Calculated properties

With rev-vdW-DF2, we obtain for Mo(CO)5* → Mo(CO)4* + CO* on Mo(321) (remark: this method puts whole depositions too far uphill) a surface reaction energy ΔE, each adsorbate in its own cell of -1.05 eV.

Calculations on the dissociation of adsorbed SiH3 into adsorbed SiH2 and H on Ni(111) with rev-vdW-DF2 (remark: not checked against measurements) yield a surface reaction energy ΔE, each adsorbate in its own cell of -0.29 eV.

Calculations on the reaction Zn(C2H5)(hfac)* → Zn(hfac)* + C2H5* on Ru(0001) (hfac: hexafluoroacetylacetonate) with r2SCAN+rVV10//rev-vdW-DF2 (remark: this method puts whole depositions too far uphill) yield a surface reaction energy ΔE, each adsorbate in its own cell of -0.38 eV.

With r2SCAN+rVV10//rev-vdW-DF2, we obtain for the reaction Ti(N(CH3)2)(Cp)* → Ti(N(CH3)2)* + (Cp)* on Al-terminated γ-TiAl(110) (remark: this method puts whole depositions too far uphill; the energy of spin polarization is rev-vdW-DF2's; the slab's lower magnetic state isn't used) a surface reaction energy ΔE, each adsorbate in its own cell of 1.83 eV.

Calculations on the reaction O-H* + Hf(NMe2)4 → O-Hf(NMe2)3* + HNMe2 (Hf(NMe2)4 = tetrakis(dimethylamido)hafnium) at a full inhibitor layer of bis(dimethylamino)dimethylsilane (bound by SiMe2(NMe2)2 + 2 H* → SiC4H13N* + C2H7N; 2.0 per nm²), less one molecule per cell, on amorphous WO3 with 4.1 OH/nm² (model of the native oxide on W) (1.46 nm² cell) with r2SCAN+rVV10 (remark: not checked against measurements; one patch of a glass that a learned potential made) yield an energy of the adsorbed products relative to the separated reactants of -1.45 eV and a reaction energy to the fully separated products, referenced to the separated reactants of -1.76 eV.

With optB88-vdW//rev-vdW-DF2, we obtain for the reaction TaCp(CO)4* + H* → Ta(CO)4* + CpH* on Al-terminated Al3Ta(110) (remark: this method puts whole depositions too far uphill) a surface reaction energy ΔE, each adsorbate in its own cell of -0.95 eV.

Calculations on the reaction BN* → B* + N* on Co/Si-terminated CoSi(100) with RPBE//rev-vdW-DF2 (remark: not checked against measurements) yield a surface reaction energy ΔE, each adsorbate in its own cell of 1.48 eV.

Calculations on the reaction N-H* + N-Hf(NH2)3* → (N)2Hf(NH2)2* + NH3 (condensation; following N-H* + HfCl4 → N-HfCl3* + HCl and then N-HfCl3* + NH3 → N-HfCl2(NH2)* + HCl and then N-HfCl2(NH2)* + NH3 → N-HfCl(NH2)2* + HCl and then N-HfCl(NH2)2* + NH3 → N-Hf(NH2)3* + HCl; the grafted Hf is bonded to one NH and one NH2 of the surface) on AlN(10-10), outermost Al atoms each bonded to one NH2, outermost N atoms each bonded to one H (0.93 nm² cell) with rev-vdW-DF2//r2SCAN+rVV10 (remark: not checked against measurements) yield a reaction energy with products at infinite separation of 1.36 eV, a ΔE_rxn (separated products, best site found) of -0.22 eV, a surface reaction energy excluding product desorption of 0.21 eV and a product desorption energy of 1.15 eV.

Calculations on the reaction O-H* + Hf(MeCp)2Me(OMe) → O-Hf(MeCp)2Me* + MeOH (Hf(MeCp)2Me(OMe) = methoxo(methyl)bis(methylcyclopentadienyl)hafnium) at a full inhibitor layer of (dimethylamino)trimethylsilane (bound by SiMe3(NMe2) + H* → SiC3H9* + C2H7N; 2.8 per nm²), less one molecule per cell, on OH-terminated amorphous SiO2 (4.1 OH nm⁻²) (1.45 nm² cell) with r2SCAN+rVV10 (remark: not checked against measurements; one patch of a glass that a learned potential made; the slab has a lower form) yield an energy of the adsorbed products relative to the separated reactants of -0.45 eV.

With optB88-vdW//rev-vdW-DF2, we obtain for splitting of chemisorbed CH3C into adsorbed CH2C and a hydrogen adatom on Si-terminated NiSi2(111) (remark: not checked against measurements) a surface reaction energy ΔE, each adsorbate in its own cell of -0.01 eV.

Calculations on H-H bond scission in adsorbed H2 to give 2 H* on Ir(111) precovered by 9.7 O nm⁻² (1.03 nm² cell) with rev-vdW-DF2 (remark: not checked against measurements; the layer rearranges into a higher form than its reference, and a lower one may exist; the search may have missed a lower arrangement of the layer) yield a surface reaction energy ΔE, each adsorbate in its own cell of -0.02 eV.

With optB88-vdW//rev-vdW-DF2, we obtain for the reaction CH3OH* → CH2OH* + H* on Rh(111) precovered with 6.0 Cl per nm² (1.01 nm² cell) (remark: not checked against measurements) a surface reaction energy ΔE, each adsorbate in its own cell of 0.27 eV.